First-principles data

r2SCAN ΔSCF on r2SCAN+rVV10 geometries run on Mo(110)-(2×1)-O (θ = 1/2, 3-fold hollow sites), C atom (in C4H10Ga; bonded to 3 H and C; one of 2 alike) of reacted GaEt3 (split into C4H10Ga (on O) and C2H5 (on Mo)), surface coverage 0.89 nm⁻² (remark: not checked against measurements; other products may be lower; the hole is probably overscreened in this small cell) finished: binding-energy shift of the C 1s photoemission line, vacuum-referenced by adding the adsorbate-free surface's work function, relative to C attached to 3 H and one C in gas-phase GaEt3 = -0.32 eV, final-state (screening) part of the C 1s shift (relative to C bonded to 3 H and C in gaseous GaEt3, after adding the adsorbate-free surface's work function) = -1.47 eV
DD-r2SCAN run on m-hafnium oxide, substitutional N on the O site adjacent to substitutional Mg on the Hf site (NO–MgHf), energetically preferred configuration in each charge state (remark: not checked against measurements) finished: defect relaxation volume in charge state +1 at EF = E_VBM = 2.6 Å3, relaxation volume in charge state +1 with the Fermi level at the conduction band minimum = 3.9 Å3, change in formation energy per unit tensile biaxial strain in the (001) plane for charge state +1 with the Fermi level at the valence band maximum = -128 meV/%, strain derivative of the defect formation energy under uniaxial tension along [100], charge state +1, Fermi level at the VBM = -79 meV/%
r2SCAN on r2SCAN+rVV10 geometries run on gaseous ethylene glycol, C atom (bonded to 2 H, O and C; one of 2 alike), isolated molecule finished: Bader effective charge of carbon in the ground state = 0.53 e, Bader charge on core-ionised C, counting the hole's positive charge = -0.56 e, initial-state C 1s CLS range over like atoms (max − min) = 0.21 eV
r2SCAN+rVV10 run on Ce-substituted Pca2₁ ZrO2, 6.25% of cation sites, Zr30Ce2O64 SQS (one configuration), (001) film strained biaxially by -1%, collective polarization reversal, o-t-o path finished: average relative displacement of anions and cations on polarization reversal = 0.572 Å, Z* of an anion averaged over its travel = -2.00 e
ωB97X-D3(BJ) run on gaseous MoCp2Me⁺, triplet, cation of: bis(cyclopentadienyl)(methyl)molybdenum (remark: a ground state's spin is unsure) finished: Hirshfeld spin population on the methyl ligand = 0.06
LC-ωPBE + transition-state theory with a kT/h prefactor run on Ga dangling bond with two As and one O back-bond near the Al2O3/Ga-terminated GaAs(001) interface, 0.5 Å into the GaAs from interface 2, the lower cation-terminated (001) face of GaAs against Al2O3, total charge 0, reaction: Ga• + NH3 → Ga-NH2 + H (remark: one path at one site in one model; the released atom ends up bonded, not free; not checked against measurements) finished: base-10 logarithm of the reverse rate constant (s⁻¹) including zero-point energy at 125 °C = 5.1, base-10 logarithm of the reverse rate constant (s⁻¹) including zero-point energy at 400 °C = 8.5
r2SCAN with HSE06 band edges run on zinc-blende AlAs (F-43m), interstitial P (remark: a lower state may be missing; a further charge may be stable) finished: lowest value of q among the stable charge states = -1 e
transition-state theory on rev-vdW-DF2//r2SCAN+rVV10 run on α-cristobalite SiO2(101) at a single-silanol coverage of 4.9 groups/nm², etch step (*O)Si(CH3)3 + HCl(g) → *OH + SiCl(CH3)3(g) (HCl breaking the last Si-O back bond), 1.63 nm² surface cell (remark: r2SCAN+rVV10 missed its lab check on barriers) finished: log10 of the reaction rate per free site in s⁻¹ from the gas phase at 1 Torr and 25 °C = -14.5, log10 of the reaction rate per free site in s⁻¹ from the gas phase at 1 Torr and 250 °C = -7.4, log10 of the reaction rate per free site in s⁻¹ from the gas phase at 1 Torr and 600 °C = -3.6, log₁₀[k(25 °C)/s⁻¹] for reaction from the adsorbed complex = -7.0, log₁₀[k(250 °C)/s⁻¹] for reaction from the adsorbed complex = 1.5
ωB97M-V//ωB97X-D3(BJ) run on gaseous Li(OAc), name: (acetato)lithium (remark: not checked against measurements) finished: IP_vert = 10.09 eV, adiabatic IP = 9.12 eV
r2SCAN+rVV10 run on AlHMe2 adsorbed on hydroxylated α-Al2O3(0001), with 15.3 bridging OH per nm², molecular adsorption, coverage 0.73 nm⁻² finished: Bader charge on the adsorbate (net, positive for electron loss) = 0.07 e, change in vacuum level on adsorption = 0.72 eV
GGA-PBEsol run on cobalt (P63/mmc), cleavage along a (0001) plane decorated with H interstitials, hydrogen sheet concentration 19.12/nm², equivalent to 1 in each primitive planar cell, neutral supercell, split at an interlayer distance of 1.98 Å finished: decohesion stress at 0.25 Å opening without atomic relaxation = 25.4 GPa, decohesion stress at 0.45 Å opening without atomic relaxation = 30.6 GPa, decohesion stress at 0.65 Å opening without atomic relaxation = 28.6 GPa, decohesion stress at 0.9 Å opening without atomic relaxation = 22.7 GPa, decohesion stress at 1.4 Å opening without atomic relaxation = 10.9 GPa, decohesion stress at 2.2 Å opening without atomic relaxation = 2.65 GPa
RPBE ΔSCF on r2SCAN+rVV10 geometries run on clean TiN(100) surface, surface N atom (bonded to 5 Ti, and to In of the adsorbate; level with the adsorbate-free surface's top heavy atom) beside intact adsorbed InMe3, surface coverage 0.86 nm⁻² (remark: its lab check passed, but had no case like this) finished: BE(N 1s) relative to the Fermi edge with single-line experimental calibration = 397.10 eV, ΔBE(N 1s) vs. the substrate peak = -0.12 eV